| Formula | Symmetry | System | Functional | Calculated energy band gap [eV] |
|---|---|---|---|---|
| MgYScPt<sub>2</sub> | I-4m2, No. 119 | (001)-plane biaxial strain: +0.5% | TM | 0.00 |